Simulation summary

compound & symmetry & system & method & Seebeck coefficient at 600 K (doping 1e+18 per cm³) [μV/K] & Seebeck coefficient at 600 K (doping 1e+19 per cm³) [μV/K] & Seebeck coefficient at 600 K (doping 1e+20 per cm³) [μV/K] & Seebeck coefficient at 600 K (doping 1e+21 per cm³) [μV/K] \\
\hline
LaBi$_{5}$O$_{9}$ & Cm & electrons as charge carriers & HSE06+SOC & -632 & -433 & -238 & -74 \\